DFT results

Within DFT (PBEsol), ordered Hf0.25Ti0.75Se2 [Cmmm] (remark: doubtful) is found to have a DOS within ~0.4 eV of EF of 0.664 states/eV per atom and a spin polarisation near the Fermi level of 42.28 %.